Calculated properties

Ba6O5Se [#12] by r2SCAN => conduction-band density-of-states effective mass 0.73 m_e, conduction-band effective DOS at 300 K 1.5e+19 cm^-3, energy separation between the two lowest conduction bands 0.72 eV, hole effective mass 1.1 m_e, valence-band density-of-states effective mass 4.9 m_e, effective valence band density of states (300 K) 2.7e+20 cm^-3
MoCoRbCl6 [#5] by r2SCAN+U+rVV10 => conduction-band density-of-states effective mass 21 m_e, conduction-band effective DOS at 300 K 2.4e+21 cm^-3, ΔE to next CB (same spin) 0.67 eV, opposite-spin CB edge relative to the overall CB minimum 1.16 eV, hole effective mass 4.0 m_e, valence-band density-of-states effective mass 2.4 m_e
P5N5Br10 [#2] by r2SCAN+rVV10 => conduction-band density-of-states effective mass 3.2 m_e, conduction-band effective DOS at 300 K 1.5e+20 cm^-3, energy separation between the two lowest conduction bands 0.01 eV, hole effective mass 6.6 m_e, valence-band density-of-states effective mass 5.6 m_e, effective valence band density of states (300 K) 3.4e+20 cm^-3
Ti4RbO8 [#8] by r2SCAN+U => conduction-band density-of-states effective mass 8.4 m_e, conduction-band effective DOS at 300 K 6.2e+20 cm^-3, ΔE to next CB (same spin) 0.05 eV, hole effective mass 9.3 m_e, valence-band density-of-states effective mass 8.0 m_e, effective valence band density of states (300 K) 5.7e+20 cm^-3
Cs3KAs2O5 [Cm] by r2SCAN => conduction-band density-of-states effective mass 1.4 m_e, conduction-band effective DOS at 300 K 4e+19 cm^-3, energy separation between the two lowest conduction bands 0.48 eV, hole effective mass 3.5 m_e, valence-band density-of-states effective mass 3.0 m_e, effective valence band density of states (300 K) 1.3e+20 cm^-3
GaScS3 [#62] by r2SCAN => conduction-band density-of-states effective mass 2.9 m_e, conduction-band effective DOS at 300 K 1.2e+20 cm^-3, energy separation between the two lowest conduction bands 0.00 eV, hole effective mass 1.3 m_e, valence-band density-of-states effective mass 2.0 m_e, effective valence band density of states (300 K) 7.4e+19 cm^-3
Sr3Cr(BO3)3 [R-3] by r2SCAN+U => conduction-band density-of-states effective mass 8.6 m_e, conduction-band effective DOS at 300 K 6.4e+20 cm^-3, ΔE to next CB (same spin) 0.00 eV, opposite-spin CB edge relative to the overall CB minimum 0.90 eV, hole effective mass 10 m_e, valence-band density-of-states effective mass 12 m_e
C17H16HgO2S2 [#4] by r2SCAN+rVV10 => conduction-band density-of-states effective mass 4.0 m_e, conduction-band effective DOS at 300 K 2e+20 cm^-3, energy separation between the two lowest conduction bands 0.25 eV, hole effective mass 18 m_e, valence-band density-of-states effective mass 13 m_e, effective valence band density of states (300 K) 1.1e+21 cm^-3
InRa2O3Br [#129] by r2SCAN => conduction-band density-of-states effective mass 0.32 m_e, conduction-band effective DOS at 300 K 4.6e+18 cm^-3, energy separation between the two lowest conduction bands 0.26 eV, hole effective mass 1.1 m_e, valence-band density-of-states effective mass 2.4 m_e, effective valence band density of states (300 K) 9.4e+19 cm^-3
ZrPt2O6 [#162] by r2SCAN => conduction-band density-of-states effective mass 2.2 m_e, conduction-band effective DOS at 300 K 8.5e+19 cm^-3, energy separation between the two lowest conduction bands 0.00 eV, hole effective mass 3.6 m_e, valence-band density-of-states effective mass 12 m_e, effective valence band density of states (300 K) 1.1e+21 cm^-3
C13H9ClO2 [#2] by r2SCAN+rVV10 => conduction-band density-of-states effective mass 6.2 m_e, conduction-band effective DOS at 300 K 3.9e+20 cm^-3, energy separation between the two lowest conduction bands 0.01 eV, hole effective mass 11 m_e, valence-band density-of-states effective mass 11 m_e, effective valence band density of states (300 K) 8.6e+20 cm^-3
FeBO3 (iron borate) [#14] by r2SCAN+U => conduction-band density-of-states effective mass 20 m_e, conduction-band effective DOS at 300 K 2.3e+21 cm^-3, ΔE to next CB (same spin) 0.00 eV, hole effective mass 4.6 m_e, valence-band density-of-states effective mass 9.7 m_e, effective valence band density of states (300 K) 7.6e+20 cm^-3